First-principles data

1. F at the Σ3 (112)[1-10] symmetric tilt grain boundary in fcc Rh, one solute atom per 0.71 nm²: r2SCAN (remark: this method missed its lab check) min E_seg vs. substitutional solute in bulk Rh (E_seg < 0: segregation favored) -1.05 eV